The W primary knock-on atom (PKA) in tungsten diselenide (2H polytype, bonded to 6 Se, 150-atom cell at 0 K, r2SCAN+rVV10 lattice, recoil about 3° off [10-10] and 65° from a bonded neighbour, impact parameter 1.5 Å to the W atom 2.9 Å ahead) was studied in r2SCAN molecular dynamics (remark: not checked against measurements; from the kinematics of one head-on collision with a free atom), where its minimum H ion energy to give the threshold recoil (for any lasting damage) equals 1310 eV, its minimum He ion energy to give the threshold recoil (for any lasting damage) equals 340 eV, its minimum B ion energy to give the threshold recoil (for any lasting damage) equals 135 eV, its minimum F ion energy to give the threshold recoil (for any lasting damage) equals 83.6 eV, its minimum Ar ion energy to give the threshold recoil (for any lasting damage) equals 48.4 eV and its minimum As ion energy to give the threshold recoil (for any lasting damage) equals 34.5 eV. The Si primary knock-on atom (PKA) in disilicon dinitride oxide (sinoite-type, a > b > c, 3 N + 1 O coordinated site, 200 atoms, T = 0 K, PKA direction [-0.25 0.69 1], 46° off the closest bond, passing 0.5 Å from the O atom 3.3 Å ahead) was studied in r2SCAN molecular dynamics (remark: this method missed its lab check in oxides; from the kinematics of one head-on collision with a free atom), where its minimum H ion energy to give the threshold recoil (for any lasting damage) equals 335 eV, its minimum He ion energy to give the threshold recoil (for any lasting damage) equals 103 eV, its minimum B ion energy to give the threshold recoil (for any lasting damage) equals 55.8 eV, its minimum F ion energy to give the threshold recoil (for any lasting damage) equals 46.5 eV, its minimum Ar ion energy to give the threshold recoil (for any lasting damage) equals 46.2 eV and its minimum As ion energy to give the threshold recoil (for any lasting damage) equals 56.5 eV.